First-principles data

With r2SCAN, we obtain for Ga2Y4O9 in P21/c a shear modulus of 63 GPa and a Young's modulus of 163 GPa. Calculations on AlCu2Ca in R-3m with r2SCAN yield a formation energy of -0.24 eV per atom. With r2SCAN+rVV10, we obtain for YSr3O4 in P2/c a volume of 15.9 Å³ per atom. Calculations on Lu2TeS2 in Immm with HSE06 yield a calculated least direct gap of 2.81 eV. Calculations on InNi2As in Pmmn with r2SCAN yield a formation energy of -0.28 eV per atom. Calculations on Ga2Er7Si6 in Immm with r2SCAN+rVV10 yield a shear modulus of 71 GPa and a Young's modulus of 172 GPa. Calculations on Cs3Al3OSe4S in P-1 with r2SCAN yield a formation energy of -1.63 eV per atom. With a learned potential, quasi-harmonic to first order, on a structure that the potential relaxed and DFT didn't, we obtain for NbCrBa2O6 in Fm-3m a mean linear thermal expansion at 300 K by a learned potential of 7.8 10⁻⁶/K, a mean linear thermal expansion from 300 to 1000 K by a learned potential of 9.1 10⁻⁶/K, a mean Grüneisen parameter at 300 K by a learned potential of 1.60, a thermal pressure coefficient at 300 K by a learned potential of 4.07 MPa/K, a thermal expansion along a at 300 K by a learned potential of 7.8 10⁻⁶/K and a thermal expansion along b at 300 K by a learned potential of 7.8 10⁻⁶/K. Calculations on the (111) face of ZrMgNa2S4 in P2/m with r2SCAN yield a surface energy of 0.41 J/m². Calculations on Ti4FeSb2 in I4/mcm with r2SCAN yield a ratio of the second-greatest to the greatest of the three principal plasma energies of 0.42, a share of sunlight that a flat surface absorbs of 46 %, a transmittance of daylight through a film 10 nm thick of 21 %, a plasmonic quality −ε1/ε2 at 555 nm of 0.00, a reflectance at 555 nm of 53 % and a contrast of the reflectance between polarisations at 555 nm of 5 points. With r2SCAN+rVV10, we obtain for zb-boron bismuthide a bulk modulus of 83 GPa. Calculations on sodium cuprate(III) in C2/m (temperature: 300) with Boltzmann equation in r2SCAN+U yield a mean lattice thermal conductivity at 300 K by the Boltzmann equation in r2SCAN+U of 18.95 W/(m K), a lattice thermal conductivity in r2SCAN+U at 300 K in the worst direction of 5.62 W/(m K), a ratio of the lattice thermal conductivity in r2SCAN+U at 300 K in the best direction to that in the worst of 7.3, a mean width of the phonons, as a share of their frequency, in r2SCAN+U at 300 K of 1.8 % and a share of the lattice thermal conductivity that is tunnelling between modes at 300 K by the Boltzmann equation in r2SCAN+U of 1.17 %. With r2SCAN+rVV10, we obtain for ordered ZrTe0.25S2.75 in Pm a formation energy of -1.33 eV per atom. With HSE06+D3, we obtain for Cu2SrO4 in Fmmm a calculated band gap of 2.44 eV. Calculations on barium monoferrite in P21 (temperature: 300) with HSE06 (remark: without scattering by spins) yield a lattice thermal conductivity in its best direction at 300 K by the Boltzmann equation in HSE06 of 1.31 W/(m K), a mean lattice thermal conductivity with one isotope of each element at 300 K by the Boltzmann equation in HSE06 of 1.25 W/(m K), a lattice thermal conductivity along a at 300 K by the Boltzmann equation in HSE06 of 1.26 W/(m K), a lattice thermal conductivity along b at 300 K by the Boltzmann equation in HSE06 of 1.20 W/(m K) and a lattice thermal conductivity along c at 300 K by the Boltzmann equation in HSE06 of 1.27 W/(m K). With r2SCAN, we obtain for Be6SiO8 in Pmn21 (temperature: 300) a lattice thermal conductivity along c at 300 K by the Boltzmann equation in r2SCAN of 120.11 W/(m K). With r2SCAN+rVV10, we obtain for BeZnSe2 in P-4m2 a shear modulus of 40 GPa and a Young's modulus of 102 GPa. With r2SCAN+rVV10, we obtain for Sn3SbTe2 in Immm a formation energy of -0.17 eV per atom. With r2SCAN, we obtain for In3Ir2RhZr3 in P-62m a density of 10.85 g/cm³, an energy above competing phases of 0 meV/atom, a cohesive energy of 5.64 eV/atom and a states at Fermi level of 0.36 per eV per atom. With DD-r2SCANH, we obtain for beta-Na2S2 in P63/mmc an excess of the least direct gap over the band gap by DD-r2SCANH of 0.00 eV. With HSE06, of the electrons alone, at long wavelengths, we obtain for Lu2LiKO4 in R3m a birefringence of 0.161 and a refractive index of 1.799. Calculations on ordered Mg0.5Zn0.5Te in Pna21 with HSE06 yield a calculated least direct gap of 2.74 eV, a density of 4.56 g/cm³ and an energy above competing phases of 13 meV/atom. Calculations on Cd2HgMgSe4 in I-42m with r2SCAN+rVV10 yield a shear modulus of 15 GPa and a Young's modulus of 40 GPa. With r2SCAN, we obtain for Be6TiGe2O12 in P-1 a mean linear thermal expansion at 300 K in the full quasi-harmonic approximation by r2SCAN of 2.9 10⁻⁶/K and a share of the positive part of the expansion at 300 K that modes with a negative Grüneisen parameter cancel, by r2SCAN of 15 %. Calculations on oxygen difluoride in Imm2 with rev-vdW-DF2 yield a net magnetic moment of 0.00 μB per atom. Calculations on the (10-10) face of TaKSe2 in P63/mmc with r2SCAN+rVV10 yield a surface energy of 0.67 J/m². Calculations on molybdenum trioxide in Cm (gap: G0W0) with the Bethe-Salpeter equation (on r2SCAN's bands, from G0W0's gap) yield a calculated photon energy of the first bright exciton (counted from G0W0's gap) of 3.41 eV. Calculations on CdCu in Pm-3m with r2SCAN+rVV10 yield a calculated band gap of 0.00 eV. In experiments on H2MoO4 (phase not stated), the density is 3.112 g/cm³. Calculations on MoO3·H2O in P1 with r2SCAN+rVV10 yield a density of 3.55 g/cm³, an energy above competing phases of 22 meV/atom and a cohesive energy of 4.79 eV/atom. Calculations on Tc3N in P63/mmc with r2SCAN yield a density of 10.73 g/cm³, a cohesive energy of 6.00 eV/atom and a states at Fermi level of 0.495 per eV per atom. With HSE06, we obtain for Ga3FeN4 in Pmm2 a calculated band gap of 3.28 eV. In the lab, Sb2Se3 (Pnma) shows a smallest direct gap of 1.22 eV. With HSE06, we obtain for rhombohedral antimony selenide a calculated least direct gap of 0.33 eV.